Q: What does DFT-r2SCAN give for carbon substituting for silicon at the Σ5 (210)[001] symmetric tilt grain boundary in fluorite NiSi$_{2}$ (Si-site substitution, d = 1.1 Å from the GB plane, GB area per solute 1.30 nm²) (remark: not checked against measurements; the solute relaxes over 1 Å off that site)?
A: The ΔE$_{seg}$ from a substitutional site in bulk NiSi$_{2}$ (negative = attractive) is -1.42 eV.